## gaseous TiBr4, 10 Pa in a N2 background of 100 Pa
unimolecular rate theory on ωB97M-V//PBE0-D3(BJ) results
remark: this method missed its lab check on main-group rates; unsure, as CCSD(T) disagrees
log10 of an upper bound on the total one-step unimolecular decomposition rate in s⁻¹ (100 °C): -21.2
log10 of an upper bound on the total one-step unimolecular decomposition rate in s⁻¹ (200 °C): -13.8
log10 of an upper bound on the total one-step unimolecular decomposition rate in s⁻¹ (300 °C): -9.1
log10 of an upper bound on the total one-step unimolecular decomposition rate in s⁻¹ (400 °C): -5.9
temperature at which an upper bound on the total one-step unimolecular decomposition rate reaches 0.01 s⁻¹: 590 °C